| compound | theory | remark | result |
|---|---|---|---|
| decomposition of surface-bound CH<sub>3</sub>CH<sub>2</sub>CH<sub>3</sub> to surface-bound CH<sub>3</sub>CH<sub>2</sub>CH<sub>2</sub> and hydrogen adatom on Rh(100) | r²SCAN+rVV10//rev-vdW-DF2 | the same calculation in rev-vdW-DF2 missed its lab check | E<sub>TS</sub> − E<sub>IS</sub>, with the adsorbed reactant as initial state 0.42 eV; saddle-point energy with respect to the gaseous reactant -0.17 eV |
| B–H bond scission of BH* to B* + H* over Ir(100) | r²SCAN+rVV10//rev-vdW-DF2 | the same calculation in rev-vdW-DF2 missed its lab check; the saddle is mainly another motion than the bond's breaking | E<sub>TS</sub> − E<sub>IS</sub>, with the adsorbed reactant as initial state 0.22 eV |